Computed values

Q: What does DFT-HSE06 give for an O vacancy with added H near the interface of orthorhombic Hf0.5Zr0.5O2(100) on amorphous SiO2 (d = 1.8 Å from interface 2, in the o-Hf0.5Zr0.5O2 region) (remark: one site in one model; the passivant doesn't stay bonded at the defect; its depth differs with its charge; this method missed its lab check)?
A: The isotropic HFCC (91Zr) of the atom with the largest spin population, charge state +2 is -91.9 MHz.